Task: estimate the PBE result for substitutional Si on the P site (SiP) (next to 3 Ga and 1 In) in trigonal InGaPAs in P3m1 (doped with 12.5% silicon).
Answer: unit-cell parameter a 4.104 Å, length of lattice vector c 13.76 Å, ⟨dNN⟩ (dopant site, 4-fold coordination) 2.473 Å and change in cell volume per atom -0.150 %

Q: What does PBEsol give for monoclinic Cd4SeTe3 in Pm?
A: The unit-cell parameter a is 7.391 Å, the b-axis length is 4.513 Å, the length of lattice vector c is 7.814 Å, the ρ_calc is 5.806 g/cm^3, the mean nearest-neighbor separation is 2.723 Å and the mean separation ⟨d⟩ between selenium and its 4 closest neighbors is 2.667 Å.

Q: What does r2SCAN+D3(BJ) give for monoclinic HfZrS4 in C2/m?
A: The unit-cell parameter a is 13.31 Å, the b-axis length is 3.651 Å, the length of lattice vector c is 6.322 Å, the ρ_calc is 4.886 g/cm^3, the mean nearest-neighbor separation is 2.544 Å and the conventional unit cell angle β is 118.3 °.

Q: What does PBEsol give for tetragonal MgHgSe2 in P-4m2?
A: The unit-cell parameter a is 4.304 Å, the length of lattice vector c is 5.940 Å, the ρ_calc is 5.777 g/cm^3, the mean nearest-neighbor separation is 2.594 Å and the mean separation ⟨d⟩ between selenium and its 4 closest neighbors is 2.615 Å.